Q: What does r2SCAN+rVV10 give for Li2Mg4Hf9N14 in P-3m1?
A: The formation energy is -1.74 eV/atom.

Q: What does r2SCAN give for Ni2FeP2 in C2/m, no. 12 (NSP calculation)?
A: The formation energy is -0.07 eV/atom.

Q: What does r2SCAN give for LiZn2 in Cmcm?
A: The formation energy is -0.19 eV/atom.

Task: estimate the r2SCAN+rVV10 result for Fr3BiBr6 in P42/m.
Answer: formation energy -1.59 eV/atom

Task: estimate the r2SCAN result for Ac2BeSnO6 in R-3.
Answer: formation energy -2.88 eV/atom

Task: estimate the r2SCAN result for Ta3Ru4Ir2B6 in P1.
Answer: formation energy -0.54 eV/atom

Q: What does r2SCAN give for NiZrSiH in P3m1, no. 156?
A: The formation energy is -0.73 eV/atom.

Task: estimate the r2SCAN result for Al2ScLuO6 in P-3m1, no. 164.
Answer: formation energy -3.54 eV/atom